Calculated properties

[hybrid DFT (HSE06)] ZnSnF6 (R-3), (10-10) surface plane, d_slab = 7.6 Å: computed energy band gap = 4.3 eV
[optB88-vdW] Hf3S2SeTe3 (P31m), sheet, 2 layers (remark: doubtful): CBM depth below vacuum = 4.8 eV
[PET-OMAD-S (machine-learned potential)] InAl4P3Sb2 (R3m) (remark: without LO-TO splitting): highest optical phonon frequency at Γ = 422 1/cm
[BEEF-vdW] Ti5Co2 (C2/c), neutral point defect Co_Ti (13-fold site), in the cobalt-rich limit, using a cell of 28 atoms (remark: doubtful: it includes the strain energy of another functional's geometry): E_f = 0.0 eV
[DFT (r2SCAN)] antiperovskite Co3InN, point defect Bi_In, substituted fraction x = 1/7: unit cell dimension a = 3.836 Å, average bond length at the dopant site (12 nearest neighbors) = 2.746 Å, relative change in mean atomic volume = 1.131 %
[WC] Mg3Zn5S5Te3 (P3m1), neutral Zn vacancy (site 4 of 5), 48-atom cell, from the pure elements (remark: doubtful: it includes the strain energy of another functional's geometry): E_f = 2.8 eV
[hybrid DFT (HSE06)] Ir3Cu2 (R-3m), (0001) surface plane, d_slab = 10.7 Å (remark: doubtful: it includes the strain energy of another functional's geometry): surface energy per unit area = 2.7 J/m²
[hybrid DFT (HSE06)] Pb4S3Se (P2/m), neutral point defect V_Se, 32-atom simulation cell: computed energy of the lowest unoccupied state relative to the highest occupied state = 0.104 eV